Simulation summary

r²SCAN+rVV10 run on C13H17BrClNO2 in P21 finished: formation energy from the elements = -0.14 eV atom⁻¹
r²SCAN run on NiAuAs4 in #14 finished: mean interband ε″ (800–2500 nm) = 25
r²SCAN run on La5Pt3 in #193 finished: formation energy from the elements = -0.97 eV atom⁻¹
r²SCAN run on Ti12ZnSn3 in #47 finished: average Bader charge of Ti = 0.59 e, average Bader charge of Zn = -1.63 e, average Bader charge of Sn = -1.81 e